Simulation summary

We ran r2SCAN + Boltzmann transport on LuCu₂ (Imma, orthorhombic) (remark: this method missed its lab check) and found that its phonon-limited resistivity at 295 K (along a) is 12.9 μΩ cm, its phonon-limited resistivity at 295 K (along b) is 21.1 μΩ cm, its phonon-limited resistivity at 295 K (along c) is 26.2 μΩ cm and its phonon-limited resistivity at 295 K (averaged over directions) is 18.4 μΩ cm.
We ran r2SCAN + Boltzmann transport on Heusler Ni2HfAl (Fm-3m) (remark: this method missed its lab check) and found that its phonon-limited resistivity at 295 K is 38.5 μΩ cm and its phonon-limited resistivity at 373 K is 48.8 μΩ cm.